According to DFT (r2SCAN), a NiAs-type chromium(II) selenide(10-12) slab has a vacuum work function of 4.17 eV. According to DFT (r2SCAN), a SnNbHf(001) slab [I4/mmm, no. 139] has a vacuum work function of 3.76 eV. According to DFT (r2SCAN), a SnCo(201) slab [P2_13, no. 198] has a vacuum work function of 4.40 eV. According to DFT (r2SCAN), a Fe7Mn6(20-1) slab [C2/m, no. 12] has a vacuum work function of 4.05 eV.